First-principles data

[r2SCAN] tetragonal C2Ce, (110) face, 10.5 Å thick layer: surface energy = 0.81 J/m2
[HSE06] cubic Bi2Ni3Se2 (space group I213), neutral Se monovacancy, 28-atom supercell: density of states within about 0.4 eV of the Fermi level = 0.268 states/eV per atom
[HSE06] monoclinic NiPtZn3 (space group C2/c), (001) face, 4.3 Å thick layer: theoretical band gap = 0.00 eV
[r2SCAN] cubic CuIn8Ir3 (space group Pm-3m): volume = 21.2 Å³/atom